Relaxed structures from a DFT study of Al on Si's site next to O on N's site in Si3N4 (P63/m)

They can include metastable forms and reference structures, such as a clean host or a free molecule. Learned potentials proposed many of the starting structures, and made any amorphous part.

A periodic cell (AlN95OSi71), relaxed in HSE06:
168
Lattice="0 -13.1593 0 11.3963 -6.5797 0 -3.7988 6.5797 11.6104" pbc="T T T"
N 1.081 -2.184 0.636
N 8.617 -15.339 0.722
Si 5.4 -14.677 0.727
Si 10.016 -14.326 0.716
N 5.211 -12.954 0.727
N 1.376 -11.193 0.725
N 8.984 -11.191 0.731
Si -0.213 -10.501 0.725
Si 7.384 -10.482 0.726
N -0.003 -8.783 0.727
N 7.584 -8.775 0.71
N 4.811 -8.748 0.733
Si 1.585 -8.115 0.725
Si 9.181 -8.103 0.733
Si 6.214 -7.731 0.727
N 1.395 -6.381 0.724
N 8.993 -6.375 0.721
N 5.155 -4.614 0.732
Si 3.576 -3.893 0.721
N 3.816 -2.19 0.728
Si 2.43 -1.153 0.706
N 10.376 -17.576 2.177
Si 7.811 -15.839 2.174
N 6.238 -15.122 2.176
N 2.391 -13.374 2.177
N 9.99 -13.379 2.176
Si 5.178 -12.007 2.177
Si 2.209 -11.654 2.178
Si 9.758 -11.684 2.177
N 3.798 -10.968 2.178
N 6.587 -10.992 2.178
Si 4.008 -9.254 2.181
N 9.957 -8.561 2.177
N 2.423 -8.546 2.179
N 6.187 -6.784 2.18
Si 1.411 -5.481 2.178
Si 8.97 -5.437 2.177
Si 6 -5.061 2.178
O -0.015 -4.501 2.178
N 2.736 -4.39 2.178
N 7.592 -4.39 2.177
Al 0.249 -2.629 2.178
N 8.617 -15.339 3.626
Si 5.399 -14.676 3.625
Si 10.017 -14.326 3.635
N 5.211 -12.953 3.628
N 1.376 -11.193 3.63
N 8.984 -11.191 3.623
Si -0.213 -10.502 3.629
Si 7.384 -10.482 3.63
N -0.002 -8.783 3.629
N 7.584 -8.775 3.647
N 4.811 -8.748 3.629
Si 1.586 -8.115 3.634
Si 9.181 -8.102 3.622
Si 6.215 -7.731 3.632
N 1.395 -6.381 3.633
N 8.993 -6.375 3.633
N 5.155 -4.615 3.624
Si 3.575 -3.893 3.635
N 3.816 -2.19 3.624
Si 2.429 -1.153 3.649
N 1.081 -2.184 3.719
Si 5.178 -12.007 5.08
Si 2.216 -11.635 5.085
N 3.805 -10.958 5.08
N 6.587 -10.995 5.079
Si 4.012 -9.247 5.082
N 2.425 -8.546 5.083
N -1.406 -6.784 5.075
N 6.183 -6.781 5.081
Si 1.379 -5.422 5.089
Si 8.969 -5.429 5.08
Si -1.584 -5.06 5.085
Si 5.998 -5.059 5.077
N 0.002 -4.382 5.056
N 2.785 -4.418 5.085
N 7.59 -4.386 5.079
Si 0.223 -2.654 5.097
Si 7.806 -2.675 5.077
N -1.377 -1.972 5.083
N 6.228 -1.966 5.078
N 2.421 -0.189 5.096
N -1.022 2.168 5.081
N 8.616 -15.332 6.521
N 5.207 -12.955 6.53
N 1.374 -11.185 6.533
N 8.972 -11.188 6.529
Si -0.213 -10.49 6.53
Si 7.386 -10.486 6.531
N -0.002 -8.774 6.529
N 7.595 -8.773 6.537
N 4.817 -8.748 6.532
Si 1.587 -8.1 6.535
Si 9.187 -8.1 6.53
Si -1.38 -7.733 6.53
Si 6.219 -7.729 6.532
N 1.402 -6.375 6.533
N 8.998 -6.376 6.533
N 5.17 -4.608 6.532
Si 3.586 -3.907 6.535
N 3.795 -2.194 6.529
Si 5.385 -1.519 6.528
Si 2.419 -1.148 6.538
N 1.016 -2.166 6.56
Si 5.176 -12.008 7.981
N 3.8 -10.964 7.981
N 6.58 -10.988 7.981
Si 4.01 -9.251 7.981
N 2.426 -8.547 7.983
N -1.405 -6.78 7.975
N 6.189 -6.781 7.983
Si 1.377 -5.426 7.986
Si -1.59 -5.058 7.982
Si 6.007 -5.057 7.981
N 0 -4.383 7.982
N 2.781 -4.41 7.986
N 7.597 -4.384 7.985
Si 0.209 -2.667 7.997
Si 7.805 -2.668 7.97
N -1.378 -1.968 7.988
N 6.219 -1.97 7.977
N 2.394 -0.199 7.99
Si -2.423 1.153 7.981
Si 2.209 1.522 7.985
N -1.019 2.169 7.981
Si 7.384 -10.489 9.434
N -0.002 -8.774 9.432
N 4.818 -8.752 9.432
N 7.594 -8.773 9.438
Si 1.589 -8.099 9.435
Si -1.379 -7.729 9.428
Si 6.217 -7.732 9.431
N 1.408 -6.375 9.434
N -2.425 -4.606 9.432
N 5.173 -4.609 9.435
Si 3.587 -3.906 9.435
N 1.018 -2.168 9.445
N 3.796 -2.193 9.43
Si -2.213 -1.52 9.434
Si 5.388 -1.521 9.434
Si 2.42 -1.149 9.438
N -2.399 0.205 9.435
N 5.202 0.204 9.431
N 1.373 1.974 9.434
Si -0.212 2.672 9.43
N -2.782 4.413 9.406
Si 5.171 -12.01 10.884
N 3.792 -10.966 10.885
N 6.576 -10.99 10.883
Si 4.009 -9.255 10.881
N 2.431 -8.545 10.883
N -1.378 -6.769 10.869
N 6.191 -6.784 10.886
Si 1.379 -5.428 10.886
Si -1.583 -5.056 10.881
Si 6.014 -5.059 10.879
N 0.005 -4.379 10.886
N 2.788 -4.416 10.887
N 7.6 -4.382 10.91
Si 0.212 -2.667 10.891
Si 7.82 -2.654 10.869
N -1.375 -1.967 10.887
N 6.22 -1.972 10.882
N 2.385 -0.201 10.889
Si -2.42 1.158 10.878
Si 2.2 1.521 10.889
N -1.013 2.162 10.881

A periodic cell (AlN95OSi71), relaxed in DD-r2SCAN (24.8% exact exchange):
168
Lattice="0 -13.1054 0 11.3496 -6.5527 0 -3.7832 6.5527 11.5686" pbc="T T T"
N 1.074 -2.177 0.634
N 8.581 -15.278 0.72
Si 5.377 -14.615 0.724
Si 9.974 -14.271 0.714
N 5.19 -12.899 0.724
N 1.373 -11.15 0.722
N 8.95 -11.147 0.728
Si -0.209 -10.46 0.723
Si 7.357 -10.44 0.723
N -0.002 -8.748 0.724
N 4.79 -8.715 0.73
N 7.553 -8.74 0.707
Si 1.579 -8.08 0.722
Si 9.143 -8.068 0.73
Si 6.188 -7.703 0.724
N 1.389 -6.353 0.722
N 8.957 -6.348 0.718
N 5.137 -4.598 0.729
Si 3.565 -3.879 0.718
N 3.801 -2.183 0.725
Si 2.418 -1.152 0.704
N 10.336 -17.504 2.169
Si 7.777 -15.775 2.166
N 6.211 -15.06 2.168
N 2.383 -13.323 2.169
N 9.951 -13.327 2.168
Si 5.159 -11.957 2.169
Si 2.202 -11.61 2.17
Si 9.72 -11.639 2.169
N 3.783 -10.924 2.17
N 6.563 -10.947 2.17
Si 3.99 -9.217 2.172
N 2.411 -8.511 2.171
N 9.915 -8.526 2.169
N 6.163 -6.76 2.171
Si 1.407 -5.456 2.17
Si 8.935 -5.414 2.169
Si 5.978 -5.044 2.17
O -0.014 -4.483 2.17
N 2.728 -4.372 2.17
N 7.562 -4.373 2.169
Al 0.245 -2.62 2.17
N 8.581 -15.278 3.613
Si 5.376 -14.615 3.612
Si 9.975 -14.271 3.622
N 5.19 -12.899 3.614
N 1.373 -11.149 3.617
N 8.95 -11.147 3.609
Si -0.208 -10.46 3.615
Si 7.357 -10.44 3.616
N -0.002 -8.748 3.615
N 4.79 -8.715 3.616
N 7.554 -8.74 3.633
Si 1.579 -8.08 3.62
Si 9.143 -8.068 3.608
Si 6.188 -7.703 3.618
N 1.389 -6.353 3.619
N 8.956 -6.348 3.62
N 5.137 -4.598 3.611
Si 3.564 -3.879 3.621
N 3.801 -2.183 3.611
Si 2.418 -1.152 3.635
N 1.074 -2.177 3.705
N 0.003 -4.366 5.038
Si 5.159 -11.957 5.061
Si 2.208 -11.592 5.066
N 3.79 -10.915 5.062
N 6.563 -10.95 5.06
Si 3.994 -9.21 5.063
N 2.414 -8.511 5.064
N -1.399 -6.76 5.057
N 6.158 -6.757 5.063
Si 1.376 -5.399 5.07
Si 8.935 -5.406 5.061
Si -1.576 -5.043 5.066
Si 5.975 -5.042 5.059
N 2.776 -4.4 5.066
N 7.56 -4.37 5.06
Si 7.772 -2.665 5.058
Si 0.22 -2.644 5.078
N -1.373 -1.964 5.065
N 6.201 -1.958 5.06
N 2.411 -0.192 5.077
N -1.015 2.16 5.062
N 8.579 -15.272 6.498
N 5.186 -12.9 6.506
N 1.372 -11.141 6.509
N 8.939 -11.145 6.505
Si -0.209 -10.448 6.506
Si 7.359 -10.445 6.508
N -0.002 -8.739 6.505
N 4.796 -8.715 6.508
N 7.564 -8.738 6.513
Si 1.58 -8.065 6.511
Si 9.149 -8.066 6.507
Si -1.376 -7.704 6.506
Si 6.193 -7.701 6.508
N 1.396 -6.348 6.509
N 8.962 -6.348 6.509
N 5.152 -4.591 6.509
Si 3.574 -3.892 6.511
N 1.01 -2.16 6.535
N 3.78 -2.186 6.505
Si 5.363 -1.512 6.504
Si 2.408 -1.147 6.514
N -1.399 -6.756 7.946
Si 7.771 -2.658 7.942
N 6.193 -1.962 7.948
Si 5.158 -11.958 7.952
N 3.785 -10.92 7.952
N 6.555 -10.943 7.952
Si 3.992 -9.214 7.952
N 2.414 -8.512 7.954
N 6.164 -6.757 7.955
Si 1.374 -5.403 7.957
Si -1.582 -5.041 7.953
Si 5.984 -5.04 7.952
N 0 -4.367 7.953
N 2.772 -4.391 7.956
N 7.566 -4.367 7.956
Si 0.206 -2.657 7.967
N -1.373 -1.96 7.959
N 2.385 -0.202 7.961
Si -2.411 1.149 7.952
Si 2.202 1.512 7.956
N -1.012 2.16 7.952
Si 7.357 -10.448 9.4
N -0.001 -8.739 9.397
N 4.797 -8.719 9.398
N 7.563 -8.739 9.404
Si 1.582 -8.065 9.401
Si -1.375 -7.701 9.394
Si 6.191 -7.704 9.397
N 1.402 -6.348 9.4
N -2.413 -4.589 9.398
N 5.155 -4.593 9.401
Si 3.576 -3.892 9.401
N 1.012 -2.162 9.41
N 3.781 -2.185 9.396
Si -2.205 -1.512 9.4
Si 5.366 -1.513 9.399
Si 2.409 -1.148 9.404
N -2.389 0.205 9.401
N 5.181 0.204 9.397
N 1.37 1.963 9.4
Si -0.208 2.659 9.396
N -2.772 4.393 9.373
Si 5.152 -11.96 10.844
N 3.777 -10.922 10.845
N 6.551 -10.945 10.844
Si 3.991 -9.218 10.841
N 2.419 -8.51 10.844
N 6.166 -6.76 10.847
N -1.372 -6.746 10.83
Si 1.375 -5.404 10.846
Si -1.575 -5.039 10.842
Si 5.991 -5.042 10.84
N 0.006 -4.362 10.847
N 2.779 -4.398 10.848
Si 7.786 -2.644 10.83
N -1.371 -1.958 10.848
N 6.193 -1.964 10.842
N 2.376 -0.204 10.849
Si -2.408 1.154 10.839
Si 2.193 1.511 10.849
N -1.007 2.153 10.842
N 7.569 -4.366 10.871
Si 0.209 -2.657 10.852
